DFT results

crystal	system	method	result
reactant complex of the gas-phase protolysis TaH3Cp2 + HCOOH → TaH3(HCOO)Cp + CpH	spin singlet	ωB97X-D3(BJ)	d(Ta–C) for the bond broken by the reaction 2.38 Å; Mayer bond index of the Ta-C bond that the reaction cleaves 2.05; d(H–O) for the bond broken by the reaction 1.00 Å; Mayer bond index of the H-O bond that the reaction cleaves 0.86; r_Ta–O (bond formed during the reaction) 3.98 Å; Mayer bond order of the Ta–O bond formed in the reaction 0.02
TS of the protolysis Ta(CH3)(NH2)2Cl2(g) + NH3(g) → Ta(NH2)3Cl2(g) + CH4(g)	singlet PES	ωB97X-D3(BJ)	d(Ta–C) of the breaking bond 2.49 Å; breaking-bond Ta-C MBO 0.48; d(H–N) of the breaking bond 1.31 Å; breaking-bond H-N MBO 0.41; forming Ta–N bond length 2.16 Å; Mayer bond order (MBO) of the Ta–N bond being formed 0.71